r²SCAN gives ZnMg₁₁Sr in #12 a nearest neighbours (Mg–Zn) of 2.87 Å, a nearest neighbours (Mg–Mg) of 2.90 Å and a nearest neighbours (Sr–Mg) of 3.66 Å.